formula, symmetry, case, experiment, theory, remark, enthalpy of formation [eV atom⁻¹]
Ga4SeS3, Cm, "sheet, 1 layer", -, rev-vdW-DF2, doubtful: it includes the strain energy of another functional's geometry, -0.6
ordered LaMg0.25Zn0.75, "Im-3m, cubic", -, -, DFT (r2SCAN), -, -0.3
ordered In0.25Ga0.75Sb0.25P0.75, "R3m, rhombohedral", -, -, DFT (PBE), -, -0.2
CoNiPd2Ge2Si2, Pm, -, -, DFT (PBEsol), -, -0.4
MoSiC2, "R3m, rhombohedral", -, -, PET-OMat-S (machine-learned potential), -, 0.3
delta1-MoN, -, -, MoN (phase not stated): formation enthalpy -17 kcal/mol, DFT-LDA, doubtful: it includes the strain energy of another functional's geometry, -1.0
HfZr2TiSO7, C2, -, -, DFT (PBE), doubtful: it includes the strain energy of another functional's geometry, -2.9
In2BAs3, "P3m1, trigonal", -, -, PET-OMat-S (machine-learned potential), -, 0.2
ordered GaTe0.5Se0.5, "P-3m1, trigonal", "2D slab, layer count 1", -, PET-OMAD-S+D3(BJ) (machine-learned potential), -, -0.3
CuPt-ordered In0.5Ga0.5Sb, -, -, -, PBE+D3(BJ), doubtful: it includes the strain energy of another functional's geometry, -0.1
ordered Mg0.5Zn0.5SiAs2, "I-4, tetragonal", -, -, PET-OMat-S+D3(BJ) (machine-learned potential), -, -0.2
GeCu2O4, I-42m, -, -, DFT (PBE), -, -0.9
ordered Y3Ta0.5Nb0.5O7, "C2/m, monoclinic", -, -, DFT (PBE), -, -3.4
ordered Cd0.2Zn0.8S0.8Te0.2, "R3m, rhombohedral", -, -, DFT (PBEsol), doubtful: it includes the strain energy of another functional's geometry, -0.6
ordered Ta0.4Nb0.6N, "Amm2, orthorhombic", -, -, DFT (PBE), -, -1.2
scotlandite (PbSO3), -, -, "PbSO3 (phase not stated): formation enthalpy -669.9 kJ/mol, or -1.389 eV/atom (298 K)", SevenNet-0 (machine-learned potential), -, -1.3